DFT results

compound	system	functional	remark	mean ICOHP of the intact back bonds to Rh before the modification (surface Rh bonded to 1 S of the added atoms) [eV]	mean ICOHP of the intact back bonds to Rh after the modification (surface Rh bonded to 1 S of the added atoms) [eV]
S-covered Rh(111) at a coverage of 1.3 S atoms/nm², starting from the clean surface	0.75 nm² supercell	r²SCAN+rVV10	from a provisional projection; r2SCAN+rVV10's magnetism here may be an artefact	-1.27	-1.12